Computed values

HSE predicts that orthorhombic NaPN₂ in Pna2₁ has a calculated E_g^dir of 6.12 eV.
HSE predicts that trigonal AgCl in P3m1 has a calculated E_g^dir of 0.92 eV. When AgCl (Fm-3m) is measured, the smallest direct gap is 5.15 eV.